Formula; Space group; System; Method; Remark; Structural relaxation energy of the q = -2 state from the atomic positions of the q = -1 state [eV]; Huang–Rhys S of the final charge state -2 after a vertical transition at the geometry of charge state -1
α-Al2O3; R-3c; Te on O's site, net spin 1 μB at charge -1 and 0 μB at charge -2; r2SCAN; "one charge is never the lowest (negative U); from an extrapolated curve; such values missed their lab check"; 1.42; 20